Calculated properties

- NH<sub>3</sub> adsorbate on Mo(111): detailed balance with unit sticking on optB88-vdW//rev-vdW-DF2 (remark: the same calculation in rev-vdW-DF2 missed its lab check on binding energies) log10 k<sub>des</sub> (s⁻¹) at 200 °C 4.3, log10 k<sub>des</sub> (s⁻¹) at 300 °C 6.1, log10 k<sub>des</sub> (s⁻¹) at 400 °C 7.3
- Al(N(CH<sub>3</sub>)<sub>2</sub>)I2 adsorbed on Al/Sc-terminated Al<sub>3</sub>Sc(111): detailed balance with unit sticking on rev-vdW-DF2 (remark: this method missed its lab check on binding energies) log10 k<sub>des</sub> (s⁻¹) at 200 °C -6.9, log10 k<sub>des</sub> (s⁻¹) at 300 °C -2.6, log10 k<sub>des</sub> (s⁻¹) at 400 °C 0.3
- Al(C<sub>2</sub>H<sub>5</sub>)<sub>2</sub>(acac) on NiAl(110) terminated by both Al and Ni, acac: acetylacetonate: detailed balance with unit sticking on r2SCAN+rVV10//rev-vdW-DF2 (remark: the same calculation in rev-vdW-DF2 missed its lab check on binding energies) log10 k<sub>des</sub> (s⁻¹) at 200 °C 6.8, log10 k<sub>des</sub> (s⁻¹) at 300 °C 9.2, log10 k<sub>des</sub> (s⁻¹) at 400 °C 10.9
- Ni(111)-adsorbed Si(CH<sub>3</sub>)<sub>3</sub>(OC(CH<sub>3</sub>)(CHC(CH<sub>3</sub>)(O))): detailed balance with unit sticking on optB88-vdW//rev-vdW-DF2 (remark: the same calculation in rev-vdW-DF2 missed its lab check on binding energies) log10 k<sub>des</sub> (s⁻¹) at 200 °C -0.3, log10 k<sub>des</sub> (s⁻¹) at 300 °C 3.4, log10 k<sub>des</sub> (s⁻¹) at 400 °C 5.9
- SiH<sub>3</sub>CH<sub>2</sub>CHCH<sub>2</sub> adsorbed on NiSi(111) exposing both Ni and Si atoms: detailed balance with unit sticking on optB88-vdW//rev-vdW-DF2 (remark: the same calculation in rev-vdW-DF2 missed its lab check on binding energies; some starts fell apart, so it may be short-lived) log10 k<sub>des</sub> (s⁻¹) at 200 °C 0.5, log10 k<sub>des</sub> (s⁻¹) at 300 °C 3.6, log10 k<sub>des</sub> (s⁻¹) at 400 °C 5.7
- AlH2Cp adsorbed on Al/Ir-terminated IrAl(110): detailed balance with unit sticking on optB88-vdW//rev-vdW-DF2 (remark: the same calculation in rev-vdW-DF2 missed its lab check on binding energies; a bond is so stretched that an adsorbate may be little more than its pieces) log10 k<sub>des</sub> (s⁻¹) at 200 °C -19.3, log10 k<sub>des</sub> (s⁻¹) at 300 °C -12.6, log10 k<sub>des</sub> (s⁻¹) at 400 °C -7.8
- Nb(CH3)3Cl2 adsorbed on Si-terminated NbSi2(10-12): detailed balance with unit sticking on optB88-vdW//rev-vdW-DF2 (remark: the same calculation in rev-vdW-DF2 missed its lab check on binding energies) log10 k<sub>des</sub> (s⁻¹) at 200 °C 5.6, log10 k<sub>des</sub> (s⁻¹) at 300 °C 8.3, log10 k<sub>des</sub> (s⁻¹) at 400 °C 10.2
- CH<sub>3</sub>F adsorbate on Ru(0001): detailed balance with unit sticking on rev-vdW-DF2 (remark: this method missed its lab check on binding energies) log10 k<sub>des</sub> (s⁻¹) at 200 °C 12.1, log10 k<sub>des</sub> (s⁻¹) at 300 °C 12.4, log10 k<sub>des</sub> (s⁻¹) at 400 °C 12.6
- AlH<sub>3</sub>(N(CH<sub>3</sub>)<sub>3</sub>)/RhAl(110) (Al/Rh termination): detailed balance with unit sticking on optB88-vdW//rev-vdW-DF2 (remark: the same calculation in rev-vdW-DF2 missed its lab check on binding energies) log10 k<sub>des</sub> (s⁻¹) at 200 °C -14.4, log10 k<sub>des</sub> (s⁻¹) at 300 °C -9.0, log10 k<sub>des</sub> (s⁻¹) at 400 °C -5.1
- Si-terminated hexagonal MoSi<sub>2</sub>(10-11) with adsorbed C<sub>6</sub>H<sub>6</sub>: detailed balance with unit sticking on r2SCAN+rVV10//rev-vdW-DF2 (remark: the same calculation in rev-vdW-DF2 missed its lab check on binding energies) log10 k<sub>des</sub> (s⁻¹) at 200 °C 10.2, log10 k<sub>des</sub> (s⁻¹) at 300 °C 10.9, log10 k<sub>des</sub> (s⁻¹) at 400 °C 11.4
- C<sub>2</sub>H<sub>6</sub> adsorbed on Ti<sub>5</sub>Si<sub>3</sub>(0001) exposing both Si and Ti atoms: detailed balance with unit sticking on rev-vdW-DF2 (remark: this method missed its lab check on binding energies; the program warned about an electronic state) log10 k<sub>des</sub> (s⁻¹) at 200 °C 11.4, log10 k<sub>des</sub> (s⁻¹) at 300 °C 12.0, log10 k<sub>des</sub> (s⁻¹) at 400 °C 12.3
- Ir(acac)(CO)2 adsorbed on Si-terminated IrSi(011) (axes b < a < c), acac: acetylacetonate: detailed balance with unit sticking on r2SCAN+rVV10//rev-vdW-DF2 (remark: the same calculation in rev-vdW-DF2 missed its lab check on binding energies) log10 k<sub>des</sub> (s⁻¹) at 200 °C -16.3, log10 k<sub>des</sub> (s⁻¹) at 300 °C -10.2, log10 k<sub>des</sub> (s⁻¹) at 400 °C -5.9
- MoF4 adsorbed on Si-terminated Mo3Si(110): detailed balance with unit sticking on optB88-vdW//rev-vdW-DF2 (remark: the same calculation in rev-vdW-DF2 missed its lab check on binding energies; a bond is so stretched that an adsorbate may be little more than its pieces) log10 k<sub>des</sub> (s⁻¹) at 200 °C -15.9, log10 k<sub>des</sub> (s⁻¹) at 300 °C -9.8, log10 k<sub>des</sub> (s⁻¹) at 400 °C -5.6
- CH<sub>3</sub>CCH adsorbate on Rh(111): detailed balance with unit sticking on r2SCAN+rVV10//rev-vdW-DF2 (remark: the same calculation in rev-vdW-DF2 missed its lab check on binding energies; the slab's lower magnetic state isn't used) log10 k<sub>des</sub> (s⁻¹) at 200 °C -15.5, log10 k<sub>des</sub> (s⁻¹) at 300 °C -9.8, log10 k<sub>des</sub> (s⁻¹) at 400 °C -5.8
- AlH(CH3)I adsorbed on Al-terminated Al3Ti(110): detailed balance with unit sticking on r2SCAN+rVV10//rev-vdW-DF2 (remark: the same calculation in rev-vdW-DF2 missed its lab check on binding energies) log10 k<sub>des</sub> (s⁻¹) at 200 °C -4.2, log10 k<sub>des</sub> (s⁻¹) at 300 °C -0.5, log10 k<sub>des</sub> (s⁻¹) at 400 °C 2.1
- chlorine adatom on the silicon-terminated NiSi<sub>2</sub>(111) surface: detailed balance with unit sticking on rev-vdW-DF2 (remark: this method missed its lab check on binding energies) log10 k<sub>des</sub> (s⁻¹) at 200 °C -23.5, log10 k<sub>des</sub> (s⁻¹) at 300 °C -17.0, log10 k<sub>des</sub> (s⁻¹) at 400 °C -12.4
- cyclo-CH<sub>2</sub>CH<sub>2</sub>CH<sub>2</sub>CH<sub>2</sub>CH<sub>2</sub>CH<sub>2</sub>_ads at the Ir(111) surface: detailed balance with unit sticking on optB88-vdW//rev-vdW-DF2 (remark: the same calculation in rev-vdW-DF2 missed its lab check on binding energies) log10 k<sub>des</sub> (s⁻¹) at 200 °C 7.0, log10 k<sub>des</sub> (s⁻¹) at 300 °C 8.5, log10 k<sub>des</sub> (s⁻¹) at 400 °C 9.5
- PtCl2 adsorbed on Si-terminated PtSi(011) (axes b < a < c): detailed balance with unit sticking on r2SCAN+rVV10//rev-vdW-DF2 (remark: the same calculation in rev-vdW-DF2 missed its lab check on binding energies) log10 k<sub>des</sub> (s⁻¹) at 200 °C -34.4, log10 k<sub>des</sub> (s⁻¹) at 300 °C -25.6, log10 k<sub>des</sub> (s⁻¹) at 400 °C -19.5
- Al(C2H5)2(acac) adsorbed on Al-terminated RuAl(100), acac: acetylacetonate: detailed balance with unit sticking on optB88-vdW//rev-vdW-DF2 (remark: the same calculation in rev-vdW-DF2 missed its lab check on binding energies) log10 k<sub>des</sub> (s⁻¹) at 200 °C -9.9, log10 k<sub>des</sub> (s⁻¹) at 300 °C -4.6, log10 k<sub>des</sub> (s⁻¹) at 400 °C -0.8
- CO<sub>2</sub>/δ-Ni<sub>2</sub>Si(100) (Ni-terminated, axes b < a < c): detailed balance with unit sticking on r2SCAN+rVV10//rev-vdW-DF2 (remark: the same calculation in rev-vdW-DF2 missed its lab check on binding energies) log10 k<sub>des</sub> (s⁻¹) at 200 °C 9.2, log10 k<sub>des</sub> (s⁻¹) at 300 °C 10.3, log10 k<sub>des</sub> (s⁻¹) at 400 °C 11.1
- SiI<sub>3</sub>OCH(CH<sub>3</sub>)<sub>2</sub> adsorbed on the Si-terminated C54 TiSi<sub>2</sub>(111) surface: detailed balance with unit sticking on rev-vdW-DF2 (remark: this method missed its lab check on binding energies) log10 k<sub>des</sub> (s⁻¹) at 200 °C 10.0, log10 k<sub>des</sub> (s⁻¹) at 300 °C 11.3, log10 k<sub>des</sub> (s⁻¹) at 400 °C 12.2
- AlH<sub>3</sub> adsorbate on Cu(111): detailed balance with unit sticking on rev-vdW-DF2 (remark: this method missed its lab check on binding energies; some starts fell apart, so it may be short-lived) log10 k<sub>des</sub> (s⁻¹) at 200 °C -2.2, log10 k<sub>des</sub> (s⁻¹) at 300 °C 1.0, log10 k<sub>des</sub> (s⁻¹) at 400 °C 3.2
- TaBr4 adsorbed on N-terminated ε-TaN(10-11): detailed balance with unit sticking on RPBE//rev-vdW-DF2 (remark: the same calculation in rev-vdW-DF2 missed its lab check on binding energies; some starts fell apart, so it may be short-lived) log10 k<sub>des</sub> (s⁻¹) at 200 °C -17.2, log10 k<sub>des</sub> (s⁻¹) at 300 °C -11.0, log10 k<sub>des</sub> (s⁻¹) at 400 °C -6.7
- TiCl4 adsorbed on Si-terminated TiSi(210) (axes b < c < a): detailed balance with unit sticking on rev-vdW-DF2 (remark: this method missed its lab check on binding energies) log10 k<sub>des</sub> (s⁻¹) at 200 °C -7.5, log10 k<sub>des</sub> (s⁻¹) at 300 °C -3.2, log10 k<sub>des</sub> (s⁻¹) at 400 °C -0.2
- MoH2Cp2 adsorbed on Si-terminated Mo5Si3(110): detailed balance with unit sticking on rev-vdW-DF2 (remark: this method missed its lab check on binding energies) log10 k<sub>des</sub> (s⁻¹) at 200 °C 1.7, log10 k<sub>des</sub> (s⁻¹) at 300 °C 4.5, log10 k<sub>des</sub> (s⁻¹) at 400 °C 6.4
- CH3OH adsorbed on Al-terminated θ-CuAl2(001): detailed balance with unit sticking on rev-vdW-DF2 (remark: this method missed its lab check on binding energies) log10 k<sub>des</sub> (s⁻¹) at 200 °C 8.3, log10 k<sub>des</sub> (s⁻¹) at 300 °C 9.7, log10 k<sub>des</sub> (s⁻¹) at 400 °C 10.6
- WOF4 adsorbed on Si-terminated tetragonal WSi2(112): detailed balance with unit sticking on rev-vdW-DF2 (remark: this method missed its lab check on binding energies) log10 k<sub>des</sub> (s⁻¹) at 200 °C 10.9, log10 k<sub>des</sub> (s⁻¹) at 300 °C 11.7, log10 k<sub>des</sub> (s⁻¹) at 400 °C 12.3
- CO adsorbed on Al-terminated Al3Ta(110): detailed balance with unit sticking on RPBE//rev-vdW-DF2 (remark: the same calculation in rev-vdW-DF2 missed its lab check on binding energies) log10 k<sub>des</sub> (s⁻¹) at 200 °C 11.1, log10 k<sub>des</sub> (s⁻¹) at 300 °C 11.9, log10 k<sub>des</sub> (s⁻¹) at 400 °C 12.4
- WOF adsorbed on W(110): detailed balance with unit sticking on rev-vdW-DF2 (remark: this method missed its lab check on binding energies) log10 k<sub>des</sub> (s⁻¹) at 200 °C -48.6, log10 k<sub>des</sub> (s⁻¹) at 300 °C -37.0, log10 k<sub>des</sub> (s⁻¹) at 400 °C -28.8
- CH<sub>3</sub>CH<sub>2</sub>I adsorbate on Co(0001): detailed balance with unit sticking on optB88-vdW//rev-vdW-DF2 (remark: the same calculation in rev-vdW-DF2 missed its lab check on binding energies) log10 k<sub>des</sub> (s⁻¹) at 200 °C 5.3, log10 k<sub>des</sub> (s⁻¹) at 300 °C 7.1, log10 k<sub>des</sub> (s⁻¹) at 400 °C 8.4
- AlF adsorbed on Al-terminated γ-TiAl(110): detailed balance with unit sticking on rev-vdW-DF2 (remark: this method missed its lab check on binding energies) log10 k<sub>des</sub> (s⁻¹) at 200 °C -6.1, log10 k<sub>des</sub> (s⁻¹) at 300 °C -2.4, log10 k<sub>des</sub> (s⁻¹) at 400 °C 0.2
- H<sub>2</sub>O adsorbed on CoAl(110) exposing both Al and Co atoms: detailed balance with unit sticking on rev-vdW-DF2 (remark: this method missed its lab check on binding energies) log10 k<sub>des</sub> (s⁻¹) at 200 °C 10.8, log10 k<sub>des</sub> (s⁻¹) at 300 °C 11.4, log10 k<sub>des</sub> (s⁻¹) at 400 °C 11.9